DFT results

At the PBEsol level, In_Ge in Ag2GeSSe2 (space group #36) (1 in 6) shows a near-Fermi-level density of states (DOS, window half-width ≈ 0.4 eV) of 0.317 states/eV per atom.
At the r2SCAN+rVV10 level, Zn_Ni in LaNi2Al5 (space group #71) (1 in 8) (remark: doubtful: it includes the strain energy of another functional's geometry) shows a substitution energy E_sub of 1.30 eV.
At the PBEsol level, neutral Si_Al (8-fold site) in Fe2AlSi (space group #221) (32-atom cell) shows a near-Fermi-level density of states (DOS, window half-width ≈ 0.4 eV) of 0.787 states/eV per atom.
According to PET-MAD-S 1.6 (machine-learned potential), the (11-20) face of lithium peroxide (space group #187) (6.2 Å film) has a specific surface energy of 1.01 J/m².